First-principles data

Q: What does RPBE//r2SCAN+rVV10 give for the etch step (*Si)(*SiF)2SiF + H2O(g) + H2O(g) → (*Si)(*SiF)2Si(OH) + HF(g) + H2O(g) (H2O replacing F, with a second H2O as the proton's relay) on fluorine-terminated silicon (110) with one Si-F bond per top-layer atom (1.25 nm² slab model) (remark: r2SCAN+rVV10 missed its lab check on barriers; a higher saddle may lie on the way)?
A: The E_act (adsorbed reactants → TS) is 1.08 eV, the transition-state energy relative to the separated reactants is 0.89 eV, the reverse activation barrier with respect to the adsorbed final state is 0.11 eV and the max(E_later − E_earlier) over all pairs of states on the reaction pathway, desorption included is 1.08 eV.

Q: What does rev-vdW-DF2//r2SCAN+rVV10 give for the ligand transfer F* + BCl3 → Cl* + BFCl2, which hands Cl to a top Si atom (originally bonded to 3 O and 1 F) on α-cristobalite SiO2(101) with 4.9 F atoms per nm² (A = 1.63 nm² per surface cell) (remark: r2SCAN+rVV10 missed its lab check on barriers)?
A: The E(TS) − E(adsorbed state) is 1.38 eV, the transition-state energy relative to the separated reactants is 1.11 eV, the reverse barrier height referenced to the adsorbed products is 1.45 eV and the largest cumulative energy rise from any state to a later one on the reaction and desorption pathway is 1.38 eV.